Crystal & Symmetry & Case & Theory & Remark & Result \\
\hline
monoclinic ZrSe$_{2}$S & #11 & (001) slab & r2SCAN+rVV10 & - & surface energy γ 0.17 J m-2 \\
monoclinic Si$_{2}$CO$_{2}$ & #5 & - & r2SCAN+rVV10 & - & volume 11.3 Å^3/atom \\
L12 NbRh$_{3}$ & - & (111) slab & r²SCAN & - & work function 4.95 eV \\
orthorhombic FeNi$_{2}$Ge$_{3}$ & #62 & (111) slab & r²SCAN & - & surface energy γ 1.46 J m-2 \\
hexagonal Cu$_{4}$Fe$_{7}$In$_{12}$TiO$_{33}$ & #174 & - & r2SCAN+U & the magnetic order is undecided & maximum local magnetic moment 3.89 μ_B; saturation magnetization 0.10 T \\
orthorhombic ZnBe$_{5}$N$_{4}$ & #59 & - & r²SCAN & - & theoretical density 3.53 g/cm³; energy relative to competing phases 215 meV per atom; cohesive energy per atom 4.77 eV per atom \\
PtAu2O5 & Pmma & - & r²SCAN & - & enthalpy of formation -0.24 eV per atom \\
monoclinic CaZn$_{3}$Fe$_{8}$O$_{16}$ & #5 & - & r2SCAN+U & - & volume 11.0 Å^3/atom \\
tetragonal CaV$_{4}$CoInSi & #127 & - & r²SCAN & - & enthalpy of formation 0.22 eV per atom \\
K2NiF4-type Ca$_{2}$SiO$_{4}$ & - & - & r²SCAN & - & total magnetic moment per atom 0.00 μ_B/atom \\
orthorhombic TiV$_{2}$O$_{4}$ & #74 & (001) slab & r2SCAN+U & may be polar & surface energy γ 1.32 J m-2 \\
monoclinic Lu$_{2}$NiCrO$_{6}$ & #14 & - & r2SCAN+U & - & maximum local magnetic moment 1.67 μ_B; saturation magnetization 0.00 T; energetic preference for ferromagnetism over the lowest-lying alternative ordering -13 meV per magnetic atom \\
cubic ZrTa$_{2}$Zn & #216 & - & r²SCAN & - & enthalpy of formation 0.10 eV per atom \\
rhombohedral CoRu$_{2}$ & #166 & - & r²SCAN & the magnetic order is undecided & maximum local magnetic moment 2.04 μ_B; saturation magnetization 0.56 T; absolute value of the spin polarization at E$_{F}$ 32 %; energetic preference for ferromagnetism over the lowest-lying alternative ordering 1 meV per magnetic atom \\
Mg4B6O13 & I-43m & - & r²SCAN & - & theoretical density 2.94 g/cm³; energy relative to competing phases 27 meV per atom; cohesive energy per atom 6.26 eV per atom \\
tetragonal AgAs$_{2}$P & #122 & - & r2SCAN+rVV10 & - & enthalpy of formation 0.16 eV per atom \\